First-principles data

| Crystal | Space group | Case | Method | Remark | Result |
|---|---|---|---|---|---|
| breithauptite (NiSb) | - | (21-30) face | RPBE | - | RPBE-calculated hydrogen adsorption energy ΔE_H* -0.22 eV; RPBE adsorption energy of CH3 1.04 eV; RPBE adsorption energy difference ΔE_H − ΔE_CH3 -1.26 eV |
| Cu2Al | Cmcm | (001) face | RPBE | - | RPBE-calculated hydrogen adsorption energy ΔE_H* 0.08 eV; RPBE adsorption energy of CH3 1.12 eV; RPBE adsorption energy difference ΔE_H − ΔE_CH3 -1.04 eV |
| Nd3Cu4Ge4 | Immm | (121) face | RPBE | - | RPBE-calculated hydrogen adsorption energy ΔE_H* -0.38 eV |
| NiGeSb | P21/c | (100) face | RPBE | - | RPBE-calculated hydrogen adsorption energy ΔE_H* 0.09 eV; RPBE adsorption energy of CO -0.80 eV; RPBE adsorption energy difference ΔE_H − ΔE_CO 0.90 eV |
| Ni4SiP | P-6 | (10-11) face | RPBE | - | RPBE-calculated hydrogen adsorption energy ΔE_H* -0.53 eV |
| RhCu2Be2 | P4/mmm | (001) face | RPBE | - | RPBE-calculated hydrogen adsorption energy ΔE_H* 0.05 eV |
| HfTi4Te4 | I4/m | (110) face | RPBE | - | RPBE-calculated hydrogen adsorption energy ΔE_H* -0.23 eV |
| HfNi2Si2 | I4/mmm | (103) face | RPBE | - | RPBE-calculated hydrogen adsorption energy ΔE_H* -0.07 eV |
| PtBiSb | Pca21 | (010) face | RPBE | - | RPBE-calculated hydrogen adsorption energy ΔE_H* 0.14 eV; RPBE adsorption energy of CO -0.54 eV; RPBE adsorption energy difference ΔE_H − ΔE_CO 0.68 eV |
| Pt2InSn2 | P63/mmc | (0001) face | RPBE | - | RPBE-calculated hydrogen adsorption energy ΔE_H* 0.16 eV |
| Re2C | P63/mmc | (10-10) surface | RPBE | - | RPBE-calculated hydrogen adsorption energy ΔE_H* -0.69 eV |
| NiIn4 | Cmmm | (010) face | RPBE | relaxed again to a volume 9% larger than its try's | RPBE-calculated hydrogen adsorption energy ΔE_H* 0.39 eV; RPBE adsorption energy of CO 0.01 eV; RPBE adsorption energy difference ΔE_H − ΔE_CO 0.39 eV |
| TiNb6S8 | P2/m | (100) face | RPBE | - | RPBE-calculated hydrogen adsorption energy ΔE_H* -0.23 eV |
| ZrPdAu | I4mm | (110) face | RPBE | - | RPBE-calculated hydrogen adsorption energy ΔE_H* -0.14 eV |
| CeCo4B4-type DyRh4B4 | - | (001) face | RPBE | - | RPBE-calculated hydrogen adsorption energy ΔE_H* -0.29 eV; RPBE adsorption energy of CH3 0.69 eV; RPBE adsorption energy difference ΔE_H − ΔE_CH3 -0.98 eV |
| MoIrPd | P2/m | (100) face | RPBE | - | RPBE-calculated hydrogen adsorption energy ΔE_H* -0.24 eV; RPBE adsorption energy of CO -1.07 eV; RPBE adsorption energy difference ΔE_H − ΔE_CO 0.84 eV |
| Ni2Cu5Zn4 | C2/m | (31-2) surface | RPBE | relaxed again to a volume 8% larger than its try's | RPBE-calculated hydrogen adsorption energy ΔE_H* -0.34 eV; RPBE adsorption energy of CH3 1.09 eV; RPBE adsorption energy difference ΔE_H − ΔE_CH3 -1.43 eV |
| Pd2GaAl | P21 | (100) face | RPBE | - | RPBE-calculated hydrogen adsorption energy ΔE_H* 0.15 eV; RPBE adsorption energy of CO -0.68 eV; RPBE adsorption energy difference ΔE_H − ΔE_CO 0.83 eV |
| half-Heusler MgPtSn | - | (111) face | RPBE | - | RPBE-calculated hydrogen adsorption energy ΔE_H* -0.24 eV; RPBE adsorption energy of CO -0.95 eV; RPBE adsorption energy difference ΔE_H − ΔE_CO 0.71 eV |
| Ca3Mg4Si4 | Immm | (100) face | RPBE | - | RPBE-calculated hydrogen adsorption energy ΔE_H* -0.21 eV |
| UAs | R-3m | (0001) face | RPBE | - | RPBE-calculated hydrogen adsorption energy ΔE_H* -0.97 eV; RPBE adsorption energy of CO -2.48 eV; RPBE adsorption energy difference ΔE_H − ΔE_CO 1.51 eV |
| Fe5Sb4 | Imm2 | (011) face | RPBE | - | RPBE-calculated hydrogen adsorption energy ΔE_H* -0.37 eV; RPBE adsorption energy of CO -1.47 eV; RPBE adsorption energy difference ΔE_H − ΔE_CO 1.10 eV |
| beta-ZrSi | - | (111) face | RPBE | - | RPBE-calculated hydrogen adsorption energy ΔE_H* -0.15 eV; RPBE-calculated nitrogen adsorption energy ΔE_N* -0.93 eV; RPBE adsorption energy of H relative to that of N 0.77 eV |
| Mo2S3 | P21/m | (10-1) surface | RPBE | - | RPBE-calculated hydrogen adsorption energy ΔE_H* 0.13 eV; RPBE-calculated sulfur adsorption energy ΔE_S* 0.54 eV; RPBE adsorption energy of H relative to that of S -0.41 eV |
| Cu7Ga | Fm-3m | (111) surface | RPBE | relaxed again to a volume 8% larger than its try's | RPBE-calculated hydrogen adsorption energy ΔE_H* -0.12 eV; RPBE adsorption energy of CH3 1.25 eV; RPBE adsorption energy difference ΔE_H − ΔE_CH3 -1.37 eV |
| DyCo4B4 | P42/nmc | (001) face | RPBE | - | RPBE-calculated hydrogen adsorption energy ΔE_H* -0.68 eV; RPBE adsorption energy of CH3 0.57 eV; RPBE adsorption energy difference ΔE_H − ΔE_CH3 -1.25 eV |
| Hf2SiAs3 | P-4m2 | (001) surface | RPBE | - | RPBE-calculated hydrogen adsorption energy ΔE_H* -0.20 eV; RPBE adsorption energy of OH 0.37 eV; RPBE adsorption energy difference ΔE_H − ΔE_OH -0.57 eV |
| URuSb2 | P4/nmm | (001) face | RPBE | - | RPBE-calculated hydrogen adsorption energy ΔE_H* 0.49 eV; RPBE adsorption energy of CO -0.69 eV; RPBE adsorption energy difference ΔE_H − ΔE_CO 1.18 eV |
| RhPtSb | Pnma | (013) face | RPBE | - | RPBE-calculated hydrogen adsorption energy ΔE_H* -0.43 eV; RPBE adsorption energy of CH3 0.70 eV; RPBE adsorption energy difference ΔE_H − ΔE_CH3 -1.12 eV |
| UNi4In | F-43m | (110) surface | RPBE | - | RPBE-calculated hydrogen adsorption energy ΔE_H* -0.32 eV; RPBE adsorption energy of CO -1.48 eV; RPBE adsorption energy difference ΔE_H − ΔE_CO 1.16 eV |
| MnP-type PtGe | Pnma | (011) face | RPBE | - | RPBE-calculated hydrogen adsorption energy ΔE_H* -0.01 eV; RPBE-calculated oxygen adsorption energy ΔE_O* 1.20 eV; RPBE adsorption energy of H relative to that of O -1.21 eV |
| Ni2Ga | P2/m | (001) face | RPBE | - | RPBE-calculated hydrogen adsorption energy ΔE_H* -0.15 eV; RPBE adsorption energy of CH3 1.20 eV; RPBE adsorption energy difference ΔE_H − ΔE_CH3 -1.34 eV |